DFT results

- InGaZnO4 in the amorphous phase, O atom (bonded to 1 Ga and 3 Zn; 2.77 Å from the defect) at interstitial H (charge -1; as a hydroxyl; nearest metals Zn at 2.4 Å, Zn at 2.4 Å, Zn at 2.4 Å, Zn at 2.9 Å and Zn at 3.0 Å): LAK on r2SCAN geometries (remark: such values missed their lab check; a learned potential made the glass; metals trap two of the electrons, and in HSE06 such forms are almost never as stable as charge +1; includes a lasting rearrangement of the glass) oxygen-17 quadrupolar coupling C_Q 2.96 MHz